Calculated properties

Sr2GeO4 (Fddd), Cl on O's site, in the growth that favours it most
functional: r2SCAN with HSE06 band edges
defect formation energy at mid-gap: 1.52 eV

La3YO6 (lanthanum yttrium oxide) (R-3, #148), oxygen self-interstitial, growth conditions most conducive to defect formation
functional: r2SCAN with HSE06 band edges
defect formation energy at mid-gap: 0.03 eV

B1 Co1 Mg1 O4 (Pnma, #62), magnesium-on-cobalt antisite, growth conditions most conducive to defect formation
functional: r2SCAN with HSE06 band edges
remark: further charges may be stable
defect formation energy at mid-gap: 0.74 eV

tetragonal BiOCl (P4/nmm), Pb on Bi's site, in the growth that favours it most
functional: r2SCAN+rVV10 with HSE06 band edges
defect formation energy at mid-gap: 0.20 eV